Computed values

[r²SCAN+SOC] (100)-oriented InAu₃Sb₂ surface (space group No. 139), 7.9 Å film (remark: doubtful: it includes the strain energy of another functional's geometry): E_surf = 0.70 J/m²
[HISS] (010)-oriented SnCu₂Ca₂ surface (space group No. 15), 8.4 Å film (remark: doubtful: it includes the strain energy of another functional's geometry): E_surf = 0.81 J/m²
[DFT (PBEsol)] (100)-oriented AuCsS surface (space group No. 63), 10.4 Å film: E_surf = 0.17 J/m²
[DFT (PBEsol)] (100)-oriented PdLaGe₂Si surface (space group No. 107), 6.7 Å film: E_surf = 1.03 J/m²
[r²SCAN+SOC] (001)-oriented AlAu₄ surface (space group No. 198), 13.8 Å film (remark: doubtful: it includes the strain energy of another functional's geometry): E_surf = 1.13 J/m²
[r²SCAN+D4] (100)-oriented Rb₂HOBr surface (space group No. 11), 13.1 Å film (remark: doubtful: it includes the strain energy of another functional's geometry): E_surf = 0.22 J/m²
[vdW-DF3-opt1] (001)-oriented ZrMg surface (space group No. 129), 9.5 Å film (remark: doubtful: it includes the strain energy of another functional's geometry): E_surf = 0.93 J/m²
[DFT (PBEsol)] (100)-oriented NiMnSrGe₂ surface (space group No. 119), 6.2 Å film: E_surf = 1.31 J/m²
[DFT (PBEsol)] (101̄0)-oriented GaAg₃Au₃ surface (space group No. 176), 13.1 Å film: E_surf = 1.06 J/m²
[r²SCAN+SOC] HfTe (space group P-6m2), (11-20) surface, 5.5 Å film (remark: doubtful: it includes the strain energy of another functional's geometry): E_surf = 0.91 J/m²
[hybrid DFT (HSE06)] (010)-oriented NiNbTa surface (space group No. 70), 4.2 Å film (remark: doubtful: it includes the strain energy of another functional's geometry): E_surf = 2.64 J/m²
[DFT-LDA] (110)-oriented CuAg₉ surface (space group No. 123), 4.1 Å film (remark: doubtful: it includes the strain energy of another functional's geometry): E_surf = 1.34 J/m²